[rev-vdW-DF2//r2SCAN+rVV10] (benzene)(1,3-cyclohexadiene)ruthenium adsorbed on amorphous SiO2 with 4.1 Si-CH3 per nm², molecular adsorption, coverage 0.69 nm⁻² (remark: not checked against measurements; one small patch, and a learned potential made the glass): E_ads (negative for stable adsorption) = -0.53 eV
[r2SCAN+rVV10] adsorbed SF4 on a fluorinated monoclinic HfO2 (-111) surface carrying 18.3 F atoms per nm², molecular adsorption, coverage 0.76 nm⁻² (remark: not checked against measurements; partly dissociated, with a bond stretched by over 18%; the surface is metastable, as it has a lower form; at best metastable, as a reacted form is lower in r2SCAN+rVV10; a bond of the surface opens): E_ads (negative for stable adsorption) = -1.01 eV
[CCSD(T)-corrected RPA+rSE//r2SCAN+rVV10] H2O adsorbed on Si(111), with one Cl on each top Si atom, coverage 0.87 per nm², intact (remark: not checked against measurements): E_ads (negative for stable adsorption) = -0.12 eV
[RPA+rSE@PBEsol//r2SCAN+rVV10] EtSH adsorbed on amorphous Al2O3 with 7.2 OH per nm², coverage 0.90 per nm², intact (remark: not checked against measurements; one small patch, and a learned potential made the glass; the surface is metastable, as it has a lower form): E_ads (negative for stable adsorption) = -0.81 eV